CuMg2GaSe4 (I-4)
functional: r2SCAN
magnetic moment: 0.00 μB per atom